Computed values

Within r²SCAN, an O atom (bonded to 1 Ga and 3 Zn; 3.53 Å from the defect) at an O vacancy (charge 0; the missing O was bonded to 4 Zn; nearest metals Zn at 1.7 Å, Zn at 1.8 Å, Zn at 2.0 Å, Zn at 2.1 Å and Zn at 2.8 Å) in amorphous oxide with a metal composition of In:Ga:Zn = 1:1:4 (remark: such values missed their lab check; a learned potential made the glass) is found to have a C_Q (e²qQ/h) of ¹⁷O of 1.77 MHz and an electric field gradient asymmetry parameter of 0.52.

The reaction Si-C + NH3 → Si-NH2 + H-C of one molecule with one Si-C bond in CH2-bridged OSG (SiCOH) with CH2 at 25% of the bridging sites (modeled as Si32C16O48H32) (lowest identified by screening such bonds) was studied in PBE0-D3(BJ) on r2SCAN+rVV10 geometries (remark: the same calculation in r2SCAN+rVV10 missed its lab check on reaction energies; the glass is a bond-switching model), where its product-state energy with the free molecule plus empty glass as the zero of energy (negative = more stable) equals -0.67 eV.